Simulation summary

Q: What does DFT (PBEsol) give for randomly placed F atoms on Mo sites in Mo (Im-3m) (3.0 per 100 lattice sites) (remark: many defects may have changed form on relaxing)?
A: The d_min(F–F) is 2.18 Å, the shortest F–Mo distance is 2.11 Å and the d_min(Mo–Mo) is 2.53 Å.